Computed values

| compound | functional | remark | Eb for penetration through the sheet, from the most stable site [eV] |
|---|---|---|---|
| Co/1T-SnS2 monolayer with one upper-face S monovacancy (one Co atom, no substrate) | HSE06+rVV10 on r2SCAN+rVV10 geometries | not checked against measurements | 1.90 |
| one Pt atom on a free-standing InSe monolayer missing one Se atom from its upper face | HSE06+rVV10 on r2SCAN+rVV10 geometries | not checked against measurements | 3.31 |
| one Ir atom on free-standing monolayer 1H-WSe2 with one W vacancy | rev-vdW-DF2 on r2SCAN+rVV10 geometries | not checked against measurements; leaving the opening costs more | 4.40 |
| Ti adatom on a free-standing 1H-MoS2 monolayer with a nearest-neighbour S divacancy in the top layer | r2SCAN+rVV10 | not checked against measurements | 3.32 |